Calculated properties

TiCu2Ga in P63/mmc by DFT-r2SCAN → density 7.373 g/cm^3, mean nearest-neighbour (NN) spacing 2.484 angstrom, length of lattice vector a 4.079 angstrom, cell length c 7.649 angstrom, average Cu-site bond length (11 nearest neighbors) 2.597 angstrom
Ga3AlAs3Sb in R3m by GFN1-xTB (tight binding) → mean atomic volume 24.6 Å^3/atom
In4AlPAs4 in Imm2, external pressure of 1.5 GPa by DFT-HSE06 → longest In bond length in the first coordination shell 2.616 angstrom, ΔV/V0 -2.223 %
Sr3ZnN2O in P4/mmm, lattice parameters set to Ba3ZnN2O values by vdW-DF2 → calculated band gap 0.25 eV
AlInGaBSb2As2 in Pm by LAK (remark: doubtful: so small a gap may close between the k-points) → calculated band gap 0.05 eV
MgCdSeS in Pc by PBEsol+D3(BJ) (remark: doubtful: it includes the strain energy of another functional's geometry) → mixing energy relative to MgCdSe2 and MgCdS2 in the Pc structure 25.30 meV per atom
BaCu3 in R-3m by DFT-r2SCAN → ΔHf -0.03 eV per atom
Al2BP2As in I-4m2, -2.4% biaxial strain in the (001) plane by DFT-r2SCAN → length of lattice vector a 3.567 angstrom, cell length c 16.50 angstrom, density 3.189 g/cm^3, mean nearest-neighbour (NN) spacing 2.212 angstrom, d_min(Al–first shell) 2.323 angstrom, longest Al bond length in the first coordination shell 2.365 angstrom
RbNa2Sc3S6 in Cm by rMS-RPBEl → ΔHf -1.69 eV per atom
PdAuAgIn in Pmmm by DFT-r2SCAN → bulk resistivity at room temperature 9.2 μΩ cm
Cs2NaAuO in P4/mmm by WC (remark: doubtful) → average electron effective mass 0.29 mₑ
Zn3Al2S5Se in R3, -1.5% (0001) biaxial strain by MACE-MPA-0 (machine-learned potential) → strain energy Es 3.247 meV per atom, mean in-plane stress (negative in compression) -1.623 GPa
CsRbAuF6 in Cm by PET-MAD-S 1.6 (machine-learned potential) (remark: without LO-TO splitting) → highest Γ-point phonon frequency 574 1/cm
Pt6SnPb5 in R32, -2.25% (0001) biaxial strain by DFT-HSE06 → lowest q = 0 optical phonon frequency ν_opt (minus sign if imaginary) 51.66 1/cm
Hg4CdS3Se2 in I4mm by DFT-PBEsol → lowest q = 0 optical phonon frequency ν_opt (minus sign if imaginary) 28.55 1/cm
TiSi2C3 in P3m1 by DFT-r2SCAN → ΔHf -0.27 eV per atom